Q: What does PBE0-D3(BJ) give for the gas-phase reaction W(CO)5(py) → W(CO)5 + pyridine (py: pyridine) (remark: this method missed its lab check)?
A: The bond dissociation enthalpy at 298 K is 158.4 kJ mol⁻¹ and the reaction entropy ΔSr (298 K, 1 bar) is 170 J/(mol K).

Task: estimate the harmonic transition-state theory on optB88-vdW//rev-vdW-DF2 result for the dissociation of adsorbed CH₃CH₂CH₂CH₃ into adsorbed CH₃CH₂CH₂CH₂ and H on W(110) (remark: the same calculation in rev-vdW-DF2 missed its lab check on barriers).
Answer: decadic logarithm of the forward rate coefficient in s⁻¹ at 200 °C 5.6, decadic logarithm of the forward rate coefficient in s⁻¹ at 300 °C 6.8, decadic logarithm of the forward rate coefficient in s⁻¹ at 400 °C 7.6, log10(k_rev/s⁻¹) at 300 °C, per site at unit coverages 1.8 and log10 of the reaction probability per incident gas molecule at 300 °C -4.3

Q: What does r2SCAN with semicore states give for an O atom (bonded to 1 In, 2 Ga and 1 Zn at 1.88 to 2.56 Å) in amorphous In-Ga-Zn oxide (In:Ga:Zn = 2:1:1) (defect-free, quenched sample 4) (remark: such values missed their lab check; a learned potential made the glass)?
A: The nuclear quadrupole coupling constant C_Q of ¹⁷O is -2.77 MHz.

Task: estimate the ωB97X-D3(BJ) result for the pre-reactive complex for gas-phase ligand exchange between WOF₄ and Zn(C₂H₅)₂ to form WO(C₂H₅)F₃ and Zn(C₂H₅)F (in the singlet electronic state).
Answer: W–F distance (bond broken in the reaction) 1.89 angstrom, Mayer bond order of the reaction's scissile W–F bond 0.87, Zn–C distance (bond broken in the reaction) 2.00 angstrom, Mayer bond order of the reaction's scissile Zn–C bond 0.78, r(W–C) for the bond made in the reaction 2.75 angstrom and bond order (Mayer) of the W–C bond formed on going from reactants to products 0.22

Q: What does scalar-relativistic r2SCAN give for an isolated Sc⁰–La⁰ atom pair (spin treatment: unrestricted, state: lowest found)?
A: The difference between the numbers of majority- and minority-spin electrons at 0.8 Å is 0.00, the difference between the numbers of majority- and minority-spin electrons at 0.9 Å is 0.00, the difference between the numbers of majority- and minority-spin electrons at 1 Å is 2, the difference between the numbers of majority- and minority-spin electrons at 1.1 Å is 2, the difference between the numbers of majority- and minority-spin electrons at 1.2 Å is 4 and the difference between the numbers of majority- and minority-spin electrons at 1.3 Å is 4.

Q: What does hybrid DFT (HSE06) give for a near-interface V_O at Si(001)/SiO₂, interface model 2 (1.4 Å into the Si from interface 1, total charge +1, reaction: Si-H-Si → Si-Si + H on a nearby anion) (remark: one path at one site in one model; not checked against measurements)?
A: The Ea (forward) is 1.67 eV, the reverse activation energy is 1.16 eV and the ΔE = E_final − E_initial is 0.51 eV.

Task: estimate the r2SCAN+rVV10 result for a Si atom (bonded to 3 O of the surface) of reacted SiH2 (split into Si (on O) and 2 × H (on Al)) on bare α-Al2O3(0001) (coverage 0.73 per nm²) (remark: other products may be lower).
Answer: min. Si-O bond length (to surface) 1.80 angstrom, distance from Si to the farthest surface O atom bonded to it 1.86 angstrom and vertical distance above the highest heavy atom of the adsorbate-free surface 1.1 angstrom

Q: What does r2SCAN+rVV10 give for the perovskite phase of NdLuO₃ (relaxed to zero stress, Pnma symmetry, referred to the pseudocubic cell with a ≤ b ≤ c) (remark: not checked against measurements)?
A: The average bond angle at anions shared by neighboring octahedra is 140.6 deg and the maximum angular distortion of the unit cell from 90° is 2.5 deg.

Task: estimate the DFT-PBEsol result for interstitial F at the coincidence interface of C54 TiSi2(001) with Si-terminated 3C-SiC(111) (one solute per 0.59 nm² of interface, 3:7 surface-cell match, rotation angle 10.7°, SiC under 1.6% and 1% in-plane strain, a shortest, c longest) (remark: the same calculation in r2SCAN missed its lab check; an idealized interface, with no sites tried inside the SiC).
Answer: change in Griffith work of interfacial separation per solute atom (Rice-Wang, negative if embrittling), solute on the TiSi₂ fracture surface -2.70 eV

Task: estimate the r2SCAN+rVV10 result for a CuInP2S6-type monolayer of CuInP2S6 (at -1% biaxial strain, relaxed from a polar start, dipole pointing up) (remark: not checked against measurements).
Answer: absolute Γ-point VBM position (referenced to the vacuum above) -5.935 eV and conduction band minimum at Γ relative to the top vacuum level -3.772 eV

Task: estimate the HSE06 (partly with r2SCAN force constants) + T-matrix and Boltzmann transport result for Cr(B) in zinc-blende boron phosphide [No. 216] (1×10^20 uncharged defects per cm³, each with 3 unpaired electrons) (remark: the same calculation in r2SCAN missed its lab check; leaves out scattering by the defect's spin or reorientation; rough, as its electronic state depends on the k-points; rough, as an atom is too loosely held to be harmonic).
Answer: average phonon-defect relaxation rate 1/τ at 1.5 THz, mass mismatch only 0.063 ns⁻¹, average phonon-defect relaxation rate 1/τ at 2 THz, mass mismatch only 0.22 ns⁻¹, average phonon-defect relaxation rate 1/τ at 3 THz, mass mismatch only 1.4 ns⁻¹, average phonon-defect relaxation rate 1/τ at 4 THz, mass mismatch only 6.6 ns⁻¹, average phonon-defect relaxation rate 1/τ at 6 THz, mass mismatch only 120 ns⁻¹ and average phonon-defect relaxation rate 1/τ at 8 THz, mass mismatch only 81 ns⁻¹

Q: What does DFT (LDA) give for Sb-substituted wurtzite GaN (16.7% cation-site substitution) (cell and ions relaxed to zero stress, single Ga₄₀Sb₈N₄₈ SQS cell) (remark: not checked against measurements)?
A: The lattice constant a is 3.231 angstrom and the c lattice parameter is 5.228 angstrom.